First-principles data

crystal & space group & system & method & full width at half height of the defect luminescence band at 300 K [eV] & defect Huang-Rhys factor S \\
\hline
cubic GaAlN₂ & F4̄3m & substitutional C impurity at the N site (C_N) & the study of a defect (r2SCAN, along one configuration coordinate) & 0.47 & 7.3 \\
tetragonal NaInSi₂P₄ & I4̄ & substitutional Al impurity at the Si site (Al_Si) & the study of a defect (r2SCAN, along one configuration coordinate) & 0.23 & 4.8 \\
Ge2SiSe4Br4 & P2221 & S on Br's site & the study of a defect (r2SCAN+rVV10, along one configuration coordinate) & 0.39 & 9.9 \\
β-HfNBr & - & substitutional Se impurity at the Br site (Se_Br) & the study of a defect (r2SCAN+rVV10, along one configuration coordinate) & 0.46 & 17.1 \\